First-principles data

an O vacancy with added N near the interface of amorphous SiO2 on amorphous InGaZnO4, 5.6 Å into the amorphous SiO2 from interface 1 by TASK (remark: one site in one model; one charge is only metastable; the passivant doesn't stay bonded at the defect; includes a wider rearrangement of the stack; an unsure charge correction; its depth differs with its charge; the same calculation in HSE06 missed its lab check) → E(+5/+4) − EV, with EV of amorphous InGaZnO₄ -0.29 eV, E(+5/+3) − EV, with EV of amorphous InGaZnO₄ -0.53 eV
carbon on the oxygen site with added fluorine near the interface of a-Al₂O₃ on a-InGaZnO₄, 2.8 Å into the amorphous InGaZnO4 from interface 1 by DFT (r2SCAN) (remark: one site in one model; one charge is only metastable; includes a wider rearrangement of the stack; an unsure charge correction; the same calculation in HSE06 missed its lab check) → E(+5/+4) − EV, with EV of amorphous InGaZnO₄ 2.76 eV